Calculated properties

compound  space group  system  method  remark  semilocal electron affinity [eV]  semilocal ionisation energy [eV]
rhombohedral Sb₂Te₃  R-3m  (0001) facet  r²SCAN+rVV10  -  4.36  4.70
SbO(AsO₄)  P2₁/c  (110) facet  r²SCAN+rVV10  -  5.62  8.04
LaAl₂N₃  Cmc2₁  (100) facet  DFT-r2SCAN  from the mean of two faces 2.1 eV apart; about 0.6 eV more on a face of like energy  1.68  3.85
Sr₂NdSbO₆  P2₁/c  (001) facet  DFT-r2SCAN  4f levels left out  0.58  5.10
Na₂Ba₄O₅  P-1  (211) facet  r²SCAN+rVV10  -  0.07  3.22
Na2NbI6  R-3  (0001) surface  r²SCAN+rVV10  -  5.49  5.66
Si9C9F  P-3m1  (0001) surface  r²SCAN+rVV10  -  6.52  8.16
stillwellite-type BaBPO₅  -  (10-10) facet  r²SCAN+rVV10  -  0.80  7.19